First-principles data

Boltzmann equation in PBEsol gives LiFe2Rh3O8 in P4332 (temperature: 300, grain: 50) a mean width of the phonons, as a share of their frequency, at 300 K by the Boltzmann equation in PBEsol of 1.57 % and a share of the lattice thermal conductivity that is tunnelling between modes at 300 K by the Boltzmann equation in PBEsol of 2.22 %. r²SCAN, for the best-conducting or the mean polarisation gives NaBiMo2O6 in Fm-3m an energy of the lowest plasmon for the best-conducting or the mean polarisation of 2.90 eV. AMSET without the carriers' screening of phonons (r²SCAN's bands fitted to HSE06's, with spin-orbit coupling) gives Tl3ScSi2Te6 in P-31c (temperature: 600, bands: hse06, carriers: electrons, doping: 19) a Seebeck coefficient with 10¹⁹ electrons per cm³ at 600 K by AMSET of -303 μV/K, a peak power factor with electrons at 600 K by AMSET of 7.8 μW/(cm K²), a peak power factor with electrons at 600 K by AMSET along the best axis of 8.4 μW/(cm K²), a ratio of the best axis's peak power factor with electrons at 600 K by AMSET to the worst axis's at that doping of 1.3 and a peak figure of merit with electrons at 600 K for an assumed lattice of 0.37. r²SCAN+DMFT at 600 K with J = 0.9 eV and a fixed double counting, paramagnetic, with an assumed rate for phonons gives Mn2TiGe in Fm-3m (j: 0.9, double counting: fixed, bands: r2scan, kelvin: 600) a paramagnet's resistivity at 600 K by DMFT of 187 μΩ cm. r2SCAN meta-GGA gives Si2As2O7 in Fdd2 a density of 2.94 g/cm³ and a cohesive energy of 5.36 eV/atom. r²SCAN+U gives Ni3Mo2O6 in C2/m a net magnetic moment of 0.0 μB per atom. LDA, for one domain at 0 K predicts that Sc6Ti2O13 in Amm2 has a size of the longitudinal piezoelectric coefficient d along c of 0.0 pC/N. r2SCAN meta-GGA gives MnAlB in Cmcm a net magnetic moment of 0.0 μB per atom. r2SCAN meta-GGA predicts that CoFe2Se2S in Pmmn has a net magnetic moment of 0.0 μB per atom. r²SCAN+rVV10 predicts that La3RuON4 in P4/mbm has a formation energy of -1.3 eV per atom. r2SCAN meta-GGA predicts that CaMg5Ta2O2N6 in Pm has a net magnetic moment of 0.0 μB per atom. r2SCAN meta-GGA predicts that W2Tc5Ge2 in I4mm has a spread of the superconducting gap over the Fermi surface in r2SCAN of 110 %, a coherence length without defects in r2SCAN of 113 nm, a London penetration depth without defects in r2SCAN of 57 nm, a product of λ and the phonons' mean square energy in r2SCAN of 227 meV² and a logarithmic mean energy of the phonons that couple in r2SCAN of 16.3 meV.